Simulation summary

| Formula | Space group | Functional | Volume per atom [Å3/atom] |
|---|---|---|---|
| Rb2P3N3 | Fmmm, #69 | r2SCAN+D3(BJ) | 24 |